Simulation summary

1. La2AlTe [R-3m]: SevenNet-l3i5 (machine-learned potential) (remark: doubtful: it relaxed to a cell whose proportions differ from the given one's by over 8%) bulk modulus 42 GPa
2. wurtzite-derived beryllium silicon nitride, +1.5% biaxial strain in the (001) plane, other dimensions held: DFT (PBEsol) hole mass (harmonic mean over directions) 0.728 m_e, energy relative to the unstrained cell 6.695 meV/atom, mean in-plane stress, positive in tension 8.487 GPa
3. MnRuRhGe [No. 216], -3% biaxial strain in the (001) plane, other dimensions held: DFT (PBEsol) net moment 1.00 μB per atom
4. CaInAlSe4 [No. 82], +1% biaxial strain in the (100) plane: SevenNet-l3i5+D3(BJ) (machine-learned potential) energy relative to the unstrained cell 0.744 meV/atom, mean in-plane stress, positive in tension 0.416 GPa
5. In4GaScAs6 [No. 25]: rSCAN hole mass (harmonic mean over directions) 0.255 m_e
6. ordered Sc0.25In0.25Al0.5N [No. 12]: HSE06 hybrid DFT theoretical band gap 3.20 eV
7. ordered Y2Hf1.5Ti1.5O9 [No. 8]: r²SCAN0 theoretical band gap 5.21 eV
8. Na4TeO5 [No. 79]: HSE06 hybrid DFT lattice constant a 7.302 Å, lattice constant c 4.854 Å, density 3.843 g/cm³, mean distance to the nearest neighbour 2.054 Å, shortest distance from Na to its first shell of neighbours 2.307 Å, longest distance from Na to its first shell of neighbours 2.753 Å
9. C4H5Br3O3 [P-1], at 6 GPa: r²SCAN+D3(BJ) volume 10.7 Å³ per atom
10. Ge3Bi2S6 [No. 160], at 0.5 GPa: r²SCAN+rVV10 lattice constant a 3.798 Å, lattice constant c 59.51 Å, density 5.549 g/cm³, mean distance to the nearest neighbour 2.615 Å, mean distance from the S site to its first shell of neighbours 2.769 Å
11. TiWCo5Pt [No. 25]: PET-OMat-S (machine-learned potential) energy of formation -0.26 eV per atom
12. Sc4P3S [No. 65], +1.6% biaxial strain in the (100) plane: TM density of states within about 0.2 eV of the Fermi level 0.224 states/eV per atom